ring-C5 adsorbed on Ru(0001), ring-C5: a ring of bare carbon atoms by rev-vdW-DF2 (remark: this method missed its lab check) => formation energy with CH4(g) and H2(g) as reference states 8.92 eV
interstitial Cl in amorphous InGaZnO4 of low density (4.75 g/cm³), at a site where it rests at charge -1 as a chloride ion, with Cl bonded to In at 2.47 Å, Zn at 2.80 Å, Fermi level at the conduction band minimum, against ½Cl2 by HSE06 (relaxed in HSE06) (remark: a learned potential made the glass; not checked against measurements; one site in one model) => energy of formation for charge state -1 -2.00 eV
N(CH3)2_ads on molybdenum (111) by r2SCAN+rVV10//rev-vdW-DF2 (remark: the same calculation in rev-vdW-DF2 missed its lab check) => formation energy relative to CH4(g), NH3(g) and H2(g) 0.58 eV